DFT results

## oxygen vacancy with incorporated fluorine near the interface between amorphous SiO2 and the amorphous InGaZnO4 beneath it, in the amorphous SiO2, 0.3 Å away from interface 1
DFT (r2SCAN) results
remark: one site in one model; a nearby site is lower; a lower state of another sort isn't counted; includes a wider rearrangement of the stack; not checked against measurements
Eb (positive if bound) vs. interstitial F 3.8 Å into amorphous SiO2, EF at the valence band maximum of amorphous InGaZnO4: 3.38 eV